Calculated properties

[transition-state theory on optB88-vdW//r²SCAN+rVV10 (no better than guessing on published processes)] bare Si(100), with buckled dimers (p(2×2)) versus methylated amorphous SiO2 (a model of SiOCH), with 2.8 Si-CH3 and 1.4 OH per nm², initial uptake of BCl3 with no inhibitor, precursor at 10 Pa (remark: r2SCAN+rVV10 missed its lab check on sticking probabilities; first steps on ideal surfaces, not a film's selectivity; one patch of a glass that a learned potential made; the slab may have a lower form; this approach missed its lab check on selectivity; uptake on bare Si may be too high): base-10 logarithm of the relative uptake rate on bare silicon versus SiOCH at 400 °C = 4.2